First-principles data

Compound, Symmetry, System, Theory, Remark, Result
Ti8CdCu3, C2/m, -, DFT-r2SCAN, -, density ρ 5.928 g cm⁻³; avg. NN distance rNN 2.730 Å; a 8.370 Å; unit-cell edge length b 8.350 Å; cell parameter along the c axis 5.880 Å; cell angle beta (conventional cell) 110.8 degrees
ScFe2Pt9, P4/mmm, "neutral missing Pt atom (site 1 of 4), 24-atom cell, from the pure elements", PET-OMat-S (machine-learned potential), not the ground state, defect formation energy 1.8 eV
Pd4Te3SeI8, Cm, -, rev-vdW-DF2, -, enthalpy of mixing ΔH_mix from the P21/m end members PdTeI2 and PdSeI2 -2.316 meV atom⁻¹
Sr2Ag3In6(10-10) slab, P-62m, 14.6 Å film, AM05, doubtful, DOS near EF (about ±0.2 eV) 0.353 states/eV per atom